First-principles data

We ran HSE on monoclinic AlBi2MgO6 (P2_1/c) and found that its calculated VBM–CBM gap is 0.00 eV.
We ran HSE on LaTbOs2P2O2 (P4mm) (remark: 4f levels left out) and found that its calculated VBM–CBM gap is 0.00 eV.
When rhombohedral O6PuW (R-3) is calculated with HSE, the calculated VBM–CBM gap is 2.05 eV.
We ran HSE on rhombohedral BaMg2O8P2 (R-3) and found that its calculated VBM–CBM gap is 7.48 eV.
When tetragonal GeVZr (P4/nmm) is calculated with r²SCAN, the calculated VBM–CBM gap is 0.00 eV.
When monoclinic K2NpScSe4 (P2/m) is calculated with HSE, the calculated VBM–CBM gap is 1.25 eV.
When rhombohedral LaFeO3 (R-3c) is calculated with HSE, the calculated VBM–CBM gap is 3.73 eV.
We ran HSE on C14H12N2O5S (P21) and found that its calculated VBM–CBM gap is 3.34 eV.
When hexagonal Al12Rh4Sr3 (P6_3/mmc) is calculated with r²SCAN, the calculated VBM–CBM gap is 0.00 eV.
We ran HSE on orthorhombic O8SnTaTi2 (Cmmm) and found that its calculated VBM–CBM gap is 1.18 eV.
We ran HSE on orthorhombic GdO4Ta (Cmc2_1) and found that its calculated VBM–CBM gap is 5.09 eV.
When Cu3Co3Te2O12 (I213) is calculated with HSE, the calculated VBM–CBM gap is 2.61 eV.
When cubic MoNa2O6Se (P2_13) is calculated with HSE, the calculated VBM–CBM gap is 5.09 eV.
When rhombohedral AlNp3O12Rb2 (R-3m) is calculated with HSE, the calculated VBM–CBM gap is 0.00 eV.
When NaAgCdSe2 (P3m1) is calculated with HSE, the calculated VBM–CBM gap is 0.78 eV.
We ran r2SCAN+rVV10 on orthorhombic CuKSe2TeZr (Cmcm) and found that its calculated VBM–CBM gap is 0.05 eV.
When rhombohedral Ni2Se3 (R-3c) is calculated with HSE, the calculated VBM–CBM gap is 0.00 eV.
We ran r²SCAN on hexagonal Al6RhZn2 (P-62m) and found that its calculated VBM–CBM gap is 0.00 eV.
When hexagonal Ge2Mg4PtRu (P-6m2) is calculated with HSE, the calculated VBM–CBM gap is 0.00 eV.
When rhombohedral Ni4Zn3 (R-3) is calculated with r²SCAN, the calculated VBM–CBM gap is 0.00 eV.
When C14H16N2O3 (P-1) is calculated with HSE, the calculated VBM–CBM gap is 3.38 eV.
In experiments on Mg3Sb2 (P-3m1), the band gap is 0.82 eV (0 K). We ran r2SCAN+rVV10 on rhombohedral Mg3Sb2 (R-3c) and found that its calculated VBM–CBM gap is 0.29 eV.
When monoclinic Bi2K3PuS6 (C2/m) is calculated with HSE, the calculated VBM–CBM gap is 2.72 eV.
As measured, BaO9Ti4 (Pmmn) has a band gap of 3.7 eV. When orthorhombic BaO9Ti4 (Pmmn) is calculated with GW (G0W0@r2SCAN), the calculated VBM–CBM gap is 4.67 eV.